bare MgO(100), top Mg atom (originally bonded to 5 O) carrying 1 dmae (the surface has 1 H on its O atoms; dmae = 2-dimethylaminoethoxide), 1.41 nm² cell by r2SCAN+rVV10 → Bader partial charge on the magnesium atom 1.75 e, total ligand charge by Bader partitioning -0.85 e, outward relaxation of the Mg atom 0.17 angstrom, shortest Mg–surface bond length 2.06 angstrom, number of surface bonds retained by the Mg atom 5
MgF2 (110) surface, top Mg atom (originally bonded to 5 F) carrying 2 acac (the surface has 2 F fewer), 1.58 nm² cell by r2SCAN+rVV10 (remark: a state may be metastable) → Bader partial charge on the magnesium atom 1.80 e, total ligand charge by Bader partitioning -1.75 e, outward relaxation of the Mg atom 0.11 angstrom, shortest Mg–surface bond length 1.99 angstrom, number of surface bonds retained by the Mg atom 5